Computed values

monoclinic Sr3MnRhO6 (space group C2/c, #15)
functional: r²SCAN
magnetic moment per atom: 0.00 Bohr magnetons per atom

monoclinic V2PAsS6 (space group Cm, #8)
functional: LDA
magnetic moment per atom: 0.40 Bohr magnetons per atom

tetragonal VTaO4 (space group P-4m2, #115), using the ScTaO4 cell parameters
functional: PBE
magnetic moment per atom: 0.33 Bohr magnetons per atom

monoclinic Mn2P2O7 (space group P2_1/c, #14), ε_biax = +0.8% in the (001) plane
functional: HSE06
remark: not the ground state
magnetic moment per atom: 0.91 Bohr magnetons per atom

CuZnO2 (space group Ima2)
functional: revPBE
magnetic moment per atom: 0.15 Bohr magnetons per atom

orthorhombic Co2Pt3PdNi2 (space group Pmm2, #25), ε_biax = -1% in the (100) plane
functional: optB88-vdW
magnetic moment per atom: 0.83 Bohr magnetons per atom

CeZn5 (space group P6/mmm), +2.4% biaxial strain in the (11-20) plane, other dimensions held
functional: RPBE+D3
magnetic moment per atom: 0.14 Bohr magnetons per atom

orthorhombic PtCo3Si4 (space group Amm2, #38)
functional: PBE
magnetic moment per atom: 0.20 Bohr magnetons per atom

monoclinic Cu3Mn2SbO6 (space group C2/m, #12)
functional: r²SCAN
magnetic moment per atom: 0.00 Bohr magnetons per atom

cubic NbMn2Al (space group Fm-3m, #225)
functional: LAK
magnetic moment per atom: 1.39 Bohr magnetons per atom

Li2InFeO4 (space group I-4m2), +1.2% shear strain between [100] and [001]
functional: LDA
magnetic moment per atom: 0.33 Bohr magnetons per atom

NdIr3B2 (space group P6/mmm), +1.2% uniaxial strain along [11-20]
functional: PBEsol
magnetic moment per atom: 0.56 Bohr magnetons per atom

monoclinic VPtTe4 (space group P2/m, #10), ε_biax = -3% in the (001) plane
functional: PBE+D3(BJ)
magnetic moment per atom: 0.28 Bohr magnetons per atom

trigonal FeCo2 (space group P-3m1, #164)
functional: PBEsol
magnetic moment per atom: 1.85 Bohr magnetons per atom

orthorhombic TiVO4 (space group Cmmm, #65)
functional: PBE
magnetic moment per atom: 0.17 Bohr magnetons per atom

tetragonal La2CoO4 (space group I4/mmm, #139), ε_biax = -1.2% in the (001) plane
functional: PBEsol
magnetic moment per atom: 0.21 Bohr magnetons per atom

rhombohedral BiFeO3 (space group R3m, #160)
functional: r²SCAN
magnetic moment per atom: 0.90 Bohr magnetons per atom
measured: BiFeO3 (perovskite): saturation moment per atom = 0.01 μB (in a saturating field, 5 K, weak ferromagnetism of canted antiferromagnet, epitaxial film, SQUID magnetometry)

tetragonal TaWCo6 (space group P4/mmm, #123), -3.6% uniaxial deformation along [110], cell otherwise fixed
functional: PBEsol
remark: doubtful
magnetic moment per atom: 0.00 Bohr magnetons per atom

CoFe (space group Cmmm), +4.5% uniaxial strain along [100]
functional: LAK
magnetic moment per atom: 2.34 Bohr magnetons per atom
measured: unstrained CoFe (CsCl type (B2), Pm-3m): saturation moment per atom = 2.35 μB (atomically ordered)

La6Mn4Pd13 (space group Im-3m)
functional: PBE
magnetic moment per atom: 0.00 Bohr magnetons per atom

rhombohedral VAlO3 (space group R-3, #148), ε_biax = -1.5% in the (0001) plane
functional: optB86b-vdW
magnetic moment per atom: 0.40 Bohr magnetons per atom

LaFeO3 (space group Pnma), +0.75% biaxial strain in the (010) plane
functional: PBEsol
magnetic moment per atom: 0.58 Bohr magnetons per atom
measured: unstrained LaFeO3 (orthorhombic perovskite, Pnma): saturation moment per atom = 0.0088 μB (single crystal, in a saturating field, weak ferromagnetic moment of canted antiferromagnet, bulk)

orthorhombic BaNb5VO16 (space group Amm2, #38)
functional: PBE+U
magnetic moment per atom: 0.00 Bohr magnetons per atom

trigonal MnFe2 (space group P-3m1, #164), ε_biax = -0.75% in the (10-10) plane
functional: PBEsol
magnetic moment per atom: 1.72 Bohr magnetons per atom

tetragonal NaLaRu2O6 (space group P4/mmm, #123)
functional: PBE
magnetic moment per atom: 0.10 Bohr magnetons per atom

rhombohedral BiMnO3 (space group R3, #146)
functional: PBE
remark: not the ground state
magnetic moment per atom: 0.20 Bohr magnetons per atom
measured: BiMnO3 (monoclinic perovskite, C2/c): saturation moment per atom = 0.72 μB

SrPbZrOsO6 (space group I-4)
functional: vdW-DF-C09
magnetic moment per atom: 0.20 Bohr magnetons per atom

cubic Mo6CoIr (space group Pm-3, #200), +1.5% biaxial strain in (111), no Poisson relaxation
functional: PW91
magnetic moment per atom: 0.23 Bohr magnetons per atom

cubic CoAl2O4 (space group Fd-3m, #227), using the CoFe2O4 cell parameters
functional: WC
magnetic moment per atom: 0.43 Bohr magnetons per atom

Cu5FeSe6 (space group P3m1)
functional: PBEsol
magnetic moment per atom: 0.13 Bohr magnetons per atom

B2 TiCu
functional: LDA
magnetic moment per atom: 0.38 Bohr magnetons per atom

tetragonal MnAuAl4 (space group I422, #97), uniaxial strain ε = +1.5% along [001]
functional: PBE
magnetic moment per atom: 0.34 Bohr magnetons per atom